Computed values

InGaZnO$_{4}$ quenched into the amorphous state at 270 K ps⁻¹, In atom (neighbours O at 2.03, 2.03, 2.09 and 2.41 Å; nearest metal In at 2.83 Å; 3.02 Å from the defect) at an O vacancy holding one H (charge 0; as H on metal; the missing O was bonded to 1 In, 1 Ga and 1 Zn; nearest metals Zn at 1.4 Å, Ga at 2.0 Å, In at 3.0 Å, In at 3.2 Å and Ga at 3.3 Å) by HSE06 on r2SCAN geometries (remark: a learned potential made the glass; it may ionize in a larger cell; this form is never the stable one in HSE06) → net s spin on the atom (in its PAW sphere) 0.050 electrons, net p spin on the atom (in its PAW sphere) 0.044 electrons, net d spin on the atom (in its PAW sphere) 0.014 electrons